First-principles data

When a Ga atom (bonded to 5 O; 3.73 Å from the defect) at an O vacancy holding one H (charge +1; as H on metal; the missing O was bonded to 1 In and 3 Zn; nearest metals Zn at 1.9 Å, Zn at 1.9 Å, Zn at 2.3 Å, In at 2.4 Å and Ga at 3.6 Å) in InGaZnO$_{4}$ quenched into the amorphous state at 270 K ps⁻¹ is calculated with LAK on r2SCAN geometries (remark: such values missed their lab check; a learned potential made the glass; the sign means little, as η is near 1), the ⁷¹Ga quadrupole coupling constant (C_Q) is -17.7 MHz.